Simulation summary

rev-vdW-DF2//r²SCAN+rVV10 gives the reaction HfH* + Cl* + H2(g) → HfH2* + HCl(g) at a top Hf atom (originally bonded to 4 O and 3 Cl) on chlorinated monoclinic HfO₂(1̄11) surface at a Cl coverage of 9.2 nm⁻² (1.31 nm² supercell) (remark: not checked against measurements; includes the strain of a crowded layer; may include a rearrangement of the surface) a reaction energy of the ligand's uptake of 0.96 eV.